Simulation summary

Zr$_3$SSe$_5$ (#156) (at 4 GPa) was studied in GFN1-xTB (tight binding) (remark: doubtful: it relaxed to a cell whose proportions differ from the given one's by over 8%), where its volume per atom equals 22.2 Å3/atom. Within DFT-r2SCAN, In2AlGaTe6 (P1) (remark: without LO-TO splitting) is found to have a maximum zone-center phonon frequency (no LO-TO splitting) of 330 cm-1.